Calculated properties

HSE06-D3(BJ)//r2SCAN+rVV10 gives the reaction SiMe3(NHSiMe3) → hmds* + H* (by N-H scission, opening one of the surface's Si-O bonds; SiMe3(NHSiMe3) = hexamethyldisilazane) on amorphous SiO2 with 4.1 OH per nm² (1.45 nm² cell) (remark: r2SCAN+rVV10 missed its lab check on barriers; one patch of a glass that a learned potential made; the adsorbed and transition states count from slightly different forms of the surface; the slab has a lower form) an activation barrier (from the adsorbed state) of 1.29 eV.

RPBE//r2SCAN+rVV10 gives the reaction AsH2C(CH3)3(g) → AsHC(CH3)3* + H* (dissociative adsorption) at the two atoms of one dimer (bare Si and bare Si) on clean Si(001)-2×1 (2.36 nm² cell) (remark: r2SCAN+rVV10 missed its lab check on barriers) an activation barrier (from the adsorbed state) of 0.56 eV, a transition-state energy (relative to the separated reactants) of -0.07 eV and a reverse barrier of 1.42 eV.

HSE06-D3(BJ)//r2SCAN+rVV10 gives the reaction AsH3(g) → AsH2* + H* (dissociative adsorption) at the two atoms of one dimer (bare Si and bare Si) on clean Si0.5Ge0.5(001)-2×1 (2.46 nm² cell) (remark: r2SCAN+rVV10 missed its lab check on barriers; one random arrangement of the alloy) an activation barrier (from the adsorbed state) of 0.78 eV, a transition-state energy (relative to the separated reactants) of -0.47 eV and a reverse barrier of 2.05 eV.